When the etch step (*Ge)2GeF2 + HCl(g) → (*Ge)GeClF2 + *GeH (HCl breaking the Ge-Ge back bond; once the site has reacted with 1 HF) on hydrogen-passivated Ge(100)-2×1 surface with one hydrogen atom on each dimer atom (simulation cell of 1.28 nm²) is calculated with HSE06-D3(BJ)//r2SCAN+rVV10 (remark: not checked against measurements), the initial-state adsorption energy E_ad (negative for binding) is -0.31 eV and the product energy relative to the separated reactants is -0.14 eV.

We ran scalar-relativistic r2SCAN on an isolated neutral Zn–Y atom pair (lowest-lying electronic state obtained) and found that its ΔE from the lowest to the next-lowest electronic configuration found at R = 1.3 Å is 0.02 eV, its ΔE from the lowest to the next-lowest electronic configuration found at R = 1.4 Å is 0.01 eV, its ΔE from the lowest to the next-lowest electronic configuration found at R = 1.5 Å is 0.08 eV, its ΔE from the lowest to the next-lowest electronic configuration found at R = 1.6 Å is 0.22 eV, its ΔE from the lowest to the next-lowest electronic configuration found at R = 1.8 Å is 0.57 eV and its ΔE from the lowest to the next-lowest electronic configuration found at R = 2 Å is 0.78 eV.

When polar orthorhombic (Pca21) HfO2 with Sn on 25% of the cation sites (stress-free, one quasi-random Hf24Sn8O64 cell, single domain, axis 1 the long one and 3 along the polarization as counted from fluorite) is calculated with DFT (PBEsol) (remark: not checked against measurements), the d33 piezoelectric coefficient is -6.2 pm/V, the d31 piezoelectric coefficient is -21.6 pm/V, the d32 piezoelectric coefficient is 0.3 pm/V, the d15 piezoelectric coefficient is -11.8 pm/V, the d24 piezoelectric coefficient is 2.5 pm/V and the d33,f of a substrate-clamped film along the c axis is -7.58 pm/V.

When an isolated neutral Cl–Ru atom pair (lowest-lying state found, measured from the free-atom dissociation limit) is calculated with scalar-relativistic CCSD(T) (remark: not checked against measurements; less sure, as one determinant describes the pair poorly), the potential energy of interaction with the atoms 0.3 Å apart is 5329.3 eV.

We ran PBEsol ΔSCF on r2SCAN+rVV10 geometries on an F atom (bonded to Al of the surface; one of 2 alike) of reacted NF3 (split into NO (with O from the slab, with no bond to the surface) and 3 × F (on Al)) on amorphous Al2O3 bearing 7.2 fluorine atoms per square nanometer (adsorption density 0.90 nm⁻²) (remark: its lab check passed, but had no case like this; one small patch, and a learned potential made the glass; the surface is metastable, as it has a lower form; other products may be lower; less sure, as electrons probably drifted into a level that the hole pulls down) and found that its E_B(F 1s) (adsorbate-free surface E_vac = 0, calibrated to one experimental line) is 691.79 eV.

When the gas-phase reaction Ge(OMe)4 + NH3 → Ge(NH2)(OMe)3 + MeOH is calculated with ωB97M(2)//PBE0-D3(BJ) (remark: not checked against measurements), the molar enthalpy of reaction, Δ_rH_m, at 298 K is 23.3 kJ mol⁻¹.

We ran r2SCAN meta-GGA on Ni at the symmetric Σ3 (111)[1-10] tilt GB in body-centered cubic Mo (solute coverage 1.45 atoms/nm²) (remark: this method missed its lab check) and found that its min. E_seg, E(most stable segregation site) − E(most stable site in bulk Mo) is -1.59 eV.

We ran transition-state theory on optB88-vdW//r2SCAN+rVV10 on MoO2Cl2 adsorbed on a full inhibitor layer of aniline (bound by aniline + OH* → C6H6N* + H2O; 4.2 per nm²), less one molecule per cell, on OH-terminated amorphous HfO2 (6.7 OH nm⁻²) (A = 1.19 nm² per cell) (remark: not checked against measurements; one patch of a glass that a learned potential made; the adsorbed precursor has a lower state, perhaps behind a barrier; with estimated vibrations) and found that its activation energy for molecular desorption from the Arrhenius equation at 400 °C is 1.13 eV, its log10 k_des (k_des in s⁻¹) for desorption of the intact molecule at 250 °C is 7.4, its log10 k_des (k_des in s⁻¹) for desorption of the intact molecule at 400 °C is 9.8 and its log10 k_des (k_des in s⁻¹) for desorption of the intact molecule at 550 °C is 11.4.

When the Pd interstitial (Pd(i)) in B-ditantalum pentoxide is calculated with G0W0@r2SCAN + r2SCAN relaxation energies (remark: a lower state may be missing; less sure for a partly filled d or f shell; an unsure finite-size correction; the host's gap is unsure; not converged with the cell's size; not checked against measurements), the (3+/4+) charge transition level above the VBM is 1.73 eV.

We ran transition-state theory on r2SCAN+rVV10 on tetrakis(ethylmethylamido)hafnium adsorbed on amorphous Si2N2O with 1.7 NH2, 3.4 OH and 3.4 NH per nm² (1.18 nm² cell) (remark: not checked against measurements; crowded by its periodic images; one patch of a glass that a learned potential made; the slab has a lower form) and found that its activation energy for molecular desorption from the Arrhenius equation at 250 °C is 1.25 eV, its log10 of the frequency factor for molecular desorption in s⁻¹ at 250 °C is 22.4, its log10 k_des (k_des in s⁻¹) for desorption of the intact molecule at 150 °C is 7.5, its log10 k_des (k_des in s⁻¹) for desorption of the intact molecule at 250 °C is 10.4 and its log10 k_des (k_des in s⁻¹) for desorption of the intact molecule at 350 °C is 12.3.

We ran RPBE//rev-vdW-DF2 on the elementary step SiH4* → SiH3* + H* on the Si-terminated (011) surface of MnP-type RhSi (axes b < a < c) and found that its TS energy vs. gas-phase reactant is 0.19 eV.

When a regular Si-Si bond near the SiO2/Si0.5Ge0.5(001) interface with Si0.5Ge0.5 strained to Si (1.6 Å into the Si0.5Ge0.5 from interface 1, total charge +1, reaction: Si-H-Si → Si-Si + H on a nearby anion) is calculated with HSE06 + transition-state theory with a kT/h prefactor (remark: one path at one site in one model; the products have a lower arrangement; not checked against measurements), the log10 of the ZPE-corrected reverse rate constant in s⁻¹ at 125 °C is 3.9 and the log10 of the ZPE-corrected reverse rate constant in s⁻¹ at 400 °C is 7.8.

We ran HSE06 hybrid DFT on wurtzite ZnO with Ti on 4.17% of the cation sites and compensating vacancies on 4.17% of the cation sites (stress-free, one quasi-random Zn44Ti2O48 cell) (remark: not checked against measurements) and found that its electromechanical coupling coefficient k_t² is 7.8 %.

We ran r2SCAN+rVV10 on the band of the Ge-H stretch of GeH bonded to two Ge and Si (one mode per cell) at the reacting site after the step Si-H* + Hf(NMe2)4 → Si-Hf(NMe2)3* + HNMe2 on Si0.5Ge0.5(100)-(2×1):H (one H bonded to each dimer atom) (in-plane cell area of 1.2 nm²) (remark: one random arrangement of the alloy; the product may have lower forms) and found that its wave number (harmonic) is 2020 1/cm, its Morse-estimated fundamental ν_01 is 1938 1/cm and its vibrational wavenumber in the harmonic approximation with hydrogen exchanged for deuterium is 1438 1/cm.

We ran HSE06 on r2SCAN geometries on an O atom (neighbours Zn at 2.01 Å (which has 5 O), In at 2.11 Å (5 O), In at 2.12 Å (5 O), Ga at 2.15 Å (5 O); 2.77 Å from the defect) at an O vacancy (charge +2; the missing O was bonded to 2 In and 1 Ga; nearest metals In at 2.3 Å, In at 2.3 Å, Ga at 2.4 Å, Zn at 2.6 Å and Zn at 3.4 Å) in amorphous In-Ga-Zn-O (In:Ga:Zn = 4:2:3) (remark: such values missed their lab check; a learned potential made the glass; the sign means little, as η is near 1) and found that its ¹⁷O C_Q is -2.86 MHz and its electric-field-gradient (EFG) asymmetry η is 0.80.

When pseudomorphic zinc on molybdenum (110) is calculated with r2SCAN+rVV10, the lower principal misfit strain (positive if stretched) (against its own hcp (0001)) is -1.1 %, the higher principal misfit strain (positive if stretched) (against its own hcp (0001)) is 21.2 % and the pseudomorphic biaxial strain against a bcc (110) layer at unchanged atomic volume (positive if stretched) is 3.0 %.